Computed values

Within transition-state theory on r²SCAN+rVV10, the reaction O-Hf(C5H5)(NMe2)2* + iPrOH → O-Hf(C5H5)(NMe2)(OiPr)* + HNMe2 (co-reactant's ligand exchange; following O-H* + HfCp(NMe2)3 → O-Hf(C5H5)(NMe2)2* + HNMe2; the grafted Hf is bonded to one O of the surface) on α-cristobalite SiO₂(101) with single silanols (one OH per surface Si) at 4.9 per nm² (A = 1.63 nm² per surface cell) (remark: this method missed its lab check on barriers; a higher saddle may lie on the way; a lower path may exist) is found to have a log10 of the rate constant of crossing the barrier in s⁻¹ (from the adsorbed state, 100 °C) of 2.5, a log10 of the rate constant of crossing the barrier in s⁻¹ (from the adsorbed state, 200 °C) of 4.7, a log10 of the rate constant of crossing the barrier in s⁻¹ (from the adsorbed state, 300 °C) of 6.2 and a log10 of the rate constant of crossing the barrier in s⁻¹ (from the adsorbed state, 400 °C) of 7.2.
Within transition-state theory on rev-vdW-DF2//r²SCAN+rVV10, the etch step (*Si)2GeF2 + HF(g) + H2O(g) → (*Si)GeF3 + *SiH + H2O(g) (HF breaking the Ge-Si back bond, with H2O as the proton's relay; once the site has reacted with 1 HF) on Si0.5Ge0.5(100)-(2×1), with one H on each dimer atom (at a site where one Ge atom starts bonded to F at 1.74, F at 1.76, Si at 2.39, Si at 2.39 Å, 1.22 nm² cell) (remark: r2SCAN+rVV10 missed its lab check on barriers; a lower path may exist; one random arrangement of the alloy) is found to have a log10 of the rate constant of crossing the barrier in s⁻¹ (from the adsorbed state, 25 °C) of -16.1, a log10 of the rate constant of crossing the barrier in s⁻¹ (from the adsorbed state, 250 °C) of -4.1 and a log10 of the rate constant of crossing the barrier in s⁻¹ (from the adsorbed state, 600 °C) of 2.3.
Within transition-state theory on ωB97M-V//r²SCAN+rVV10 with a CCSD(T) cluster correction, the reaction PH2* → PH* + H* (decomposition of an adsorbed fragment; the group's H moves to a surface Si atom that is two bonds from its site) at two neighbouring top atoms (Si-PH2 and bare Si) on 4H-SiC(0001) with H on all other sites (A = 0.98 nm² per surface cell) (remark: r2SCAN+rVV10 missed its lab check on barriers) is found to have a log10 of the rate constant of crossing the barrier in s⁻¹ (1100 °C) of 11.0, a log10 of the rate constant of crossing the barrier in s⁻¹ (1350 °C) of 11.3 and a log10 of the rate constant of crossing the barrier in s⁻¹ (1600 °C) of 11.5.
Within transition-state theory on RPBE//r²SCAN+rVV10, the reaction O-H* + HfCl4 → O-HfCl3* + HCl (first ligand exchange) on amorphous HfO₂ with 6.7×10¹⁴ OH/cm² (A = 1.19 nm² per surface cell) (remark: r2SCAN+rVV10 missed its lab check on barriers; one patch of a glass that a learned potential made; the products lie above the transition state) is found to have a log10 of the rate constant of crossing the barrier in s⁻¹ (from the adsorbed state, 100 °C) of 0.5, a log10 of the rate constant of crossing the barrier in s⁻¹ (from the adsorbed state, 200 °C) of 3.0, a log10 of the rate constant of crossing the barrier in s⁻¹ (from the adsorbed state, 300 °C) of 4.5 and a log10 of the rate constant of crossing the barrier in s⁻¹ (from the adsorbed state, 400 °C) of 5.7.